Computed values

Q: What does r2SCAN meta-GGA give for silicon-site palladium (PdSi) in Si₂CN₄ (space group Pc) (site fraction 1/8) (remark: doubtful: a label or description may not fit the structure that was computed)?
A: The mean distance between the dopant and its 4 nearest neighbours is 2.018 Å.

Task: estimate the r2SCAN meta-GGA result for nitrogen-site oxygen (ON) in Al₄NP₃ (space group Cm) (x_O = 25%) (remark: doubtful: the result may have an error that comes from the set-up or the analysis).
Answer: mean distance between the dopant and its 4 nearest neighbours 2.209 Å

Q: What does HSE06 hybrid DFT give for oxygen-site fluorine (FO) (site 1 of 2) in CdBi₂PbO₆ (space group R3) (site fraction 1/24)?
A: The mean distance between the dopant and its 4 nearest neighbours is 2.523 Å.

Task: estimate the r2SCAN meta-GGA result for antimony-site lead (PbSb) (4-fold site) in Sb₄O₅Br₂ (space group P2₁/c) (x_Pb = 12.5%).
Answer: mean distance between the dopant and its 4 nearest neighbours 2.630 Å and volume change per atom 0.857 %

Q: What does DFT (PBEsol) give for copper-site calcium (CaCu) (site 2 of 3) in Cu₂C₃S₃ (space group P1̄) (site fraction 1/8)?
A: The mean distance between the dopant and its 4 nearest neighbours is 2.787 Å and the volume change per atom is -0.807 %.

Task: estimate the r2SCAN meta-GGA result for silicon-site platinum (PtSi) (site 1 of 2) in SiO₂ (space group P2₁2₁2₁) (x_Pt = 6.25%).
Answer: mean distance between the dopant and its 4 nearest neighbours 1.896 Å and volume change per atom 0.695 %

Task: estimate the r2SCAN meta-GGA result for vanadium-site aluminum (Al_V) in Sr₃V₂O₈ (space group R3̄m) (x_Al = 25%) (remark: doubtful: the cell's symmetry or starting geometry may have kept it from a lower structure).
Answer: mean distance between the dopant and its 4 nearest neighbours 1.739 Å

Q: What does DFT (PBEsol) give for boron-site germanium (GeB) in LiBH₄ phase III (site fraction 1/8)?
A: The mean distance between the dopant and its 4 nearest neighbours is 1.651 Å and the volume change per atom is 5.727 %.

Q: What does r2SCAN meta-GGA give for Cl substituting for C (site 3 of 4) in 8H-SiC (space group P63mc) (12.5% Cl)?
A: The mean distance between the dopant and its 4 nearest neighbours is 2.818 Å and the volume change per atom is 14.68 %.

Task: estimate the r2SCAN meta-GGA result for chlorine-site bromine (BrCl) (site 2 of 3) in AgCl (space group R3m) (site fraction 1/12).
Answer: mean distance between the dopant and its 4 nearest neighbours 2.697 Å

Task: estimate the r²SCAN+rVV10 result for W substituting for Mo in ZrMo2O8 (space group C2/m) (1 in 8).
Answer: mean distance between the dopant and its 4 nearest neighbours 1.786 Å and volume change per atom 6.278 %

Task: estimate the r²SCAN+D3(BJ) result for I substituting for Te (site 1 of 4) in Te2Br (space group Pnma) (1 in 32) (remark: doubtful: the cell, or its vacuum, may be too small for this result).
Answer: mean distance between the dopant and its 4 nearest neighbours 3.233 Å

Q: What does r2SCAN meta-GGA give for oxygen-site phosphorus (PO) (next to 4 Y) in Y₆MoO₁₂ (space group R3̄) (site fraction 1/36) (remark: doubtful: a label or description may not fit the structure that was computed)?
A: The mean distance between the dopant and its 4 nearest neighbours is 2.377 Å.

Task: estimate the rev-vdW-DF2 result for mercury-site gallium (GaHg) (4-fold site) in HgS (space group Pmn2₁) (site fraction 1/12).
Answer: mean distance between the dopant and its 4 nearest neighbours 2.341 Å and volume change per atom -3.749 %

Q: What does r2SCAN meta-GGA give for indium-site mercury (HgIn) (site 3 of 3) in Au₄In₅Sn₃ (space group I4̄2m) (x_Hg = 10%)?
A: The mean distance between the dopant and its 4 nearest neighbours is 2.954 Å.

Q: What does r2SCAN meta-GGA give for Hg substituting for Ag in MgAg2SiSSe3 (space group Cm) (1 in 8) (remark: doubtful: a label or description may not fit the structure that was computed)?
A: The mean distance between the dopant and its 4 nearest neighbours is 2.812 Å.

Task: estimate the HSE06 hybrid DFT result for Ag substituting for Si in Lu2Si2O7 (space group C2/m) (1 in 6).
Answer: mean distance between the dopant and its 4 nearest neighbours 1.990 Å and volume change per atom 3.355 %

Q: What does r2SCAN meta-GGA give for Si substituting for Pt (4-fold site) in Pd3Pt2NiGe3 (space group Pm) (1 in 8) (remark: doubtful: the result may have an error that comes from the set-up or the analysis)?
A: The mean distance between the dopant and its 4 nearest neighbours is 2.478 Å.

Task: estimate the DFT (PBEsol) result for silver-site platinum (PtAg) in AgBC₄N₄ (space group P4̄3m) (site fraction 1/4).
Answer: mean distance between the dopant and its 4 nearest neighbours 2.037 Å and volume change per atom -4.052 %

Task: estimate the r2SCAN meta-GGA result for nitrogen-site oxygen (ON) in InGa₃N₂As₂ (space group Cmm2) (site fraction 1/8) (remark: doubtful: a label or description may not fit the structure that was computed).
Answer: mean distance between the dopant and its 4 nearest neighbours 2.373 Å

Task: estimate the r2SCAN meta-GGA result for Ru substituting for V in AlVO4 (space group F-43m) (1 in 4).
Answer: mean distance between the dopant and its 4 nearest neighbours 1.817 Å and volume change per atom -8.569 %

Q: What does r2SCAN meta-GGA give for arsenic-site selenium (SeAs) in In₂Ga₂AsSb₃ (space group P3m1) (site fraction 1/4) (remark: doubtful: the k-mesh, or the interpolation on it, may be too coarse)?
A: The mean distance between the dopant and its 4 nearest neighbours is 2.772 Å.

Task: estimate the DFT (PBEsol) result for F substituting for B in CuBC4N4 (space group P-43m) (1 in 4) (remark: doubtful: a label or description may not fit the structure that was computed).
Answer: mean distance between the dopant and its 4 nearest neighbours 2.304 Å and volume change per atom -0.518 %

Task: estimate the r2SCAN meta-GGA result for C substituting for Sb in ZnSnSb2 (space group I-42d) (1 in 16).
Answer: mean distance between the dopant and its 4 nearest neighbours 2.132 Å and volume change per atom -4.920 %

Q: What does r2SCAN meta-GGA give for oxygen-site sulfur (SO) (next to 4 Y) in Y₆TaO₁₂ (space group R3̄) (x_S = 8.33%) (remark: doubtful: a label or description may not fit the structure that was computed)?
A: The mean distance between the dopant and its 4 nearest neighbours is 2.578 Å.

Task: estimate the r2SCAN meta-GGA result for sulfur-site selenium (SeS) (next to 2 Ag and 2 As) in Ag₂AsS₃ (space group Cm) (site fraction 1/15) (remark: doubtful: the cells may differ in a second way, such as a distortion that only some of them made, so their differences needn't come from the stated change).
Answer: mean distance between the dopant and its 4 nearest neighbours 2.641 Å

Task: estimate the r²SCAN+D3(BJ) result for Te substituting for S (4-fold site) in Bi2OS2 (space group Cmme) (1 in 12) (remark: doubtful: the cell, or its vacuum, may be too small for this result).
Answer: mean distance between the dopant and its 4 nearest neighbours 2.990 Å

Task: estimate the r2SCAN meta-GGA result for oxygen-site germanium (GeO) (next to 4 La) in La₂Zr₂O₇ pyrochlore (site fraction 1/28) (remark: doubtful: a label or description may not fit the structure that was computed).
Answer: mean distance between the dopant and its 4 nearest neighbours 2.538 Å

Task: estimate the HSE06 hybrid DFT result for oxygen-site germanium (GeO) in LiNbO3-type ZnSnO₃ (site fraction 1/24) (remark: doubtful: the cells may differ in a second way, such as a distortion that only some of them made, so their differences needn't come from the stated change).
Answer: mean distance between the dopant and its 4 nearest neighbours 2.310 Å

Task: estimate the r²SCAN+D3(BJ) result for gallium-site zinc (ZnGa) (site 1 of 6) in Ga₂TeS (space group Cm) (site fraction 1/18) (remark: doubtful: the k-mesh, or the interpolation on it, may be too coarse).
Answer: mean distance between the dopant and its 4 nearest neighbours 2.376 Å

Task: estimate the r2SCAN meta-GGA result for oxygen-site nitrogen (NO) in Hg₂OCl (space group P1̄) (site fraction 1/8) (remark: doubtful: the result may have an error that comes from the set-up or the analysis).
Answer: mean distance between the dopant and its 4 nearest neighbours 2.387 Å

Task: estimate the r2SCAN meta-GGA result for As substituting for Cu in Cu2CdSiS4 (space group Pmn21) (1 in 8) (remark: doubtful: a label or description may not fit the structure that was computed).
Answer: mean distance between the dopant and its 4 nearest neighbours 2.558 Å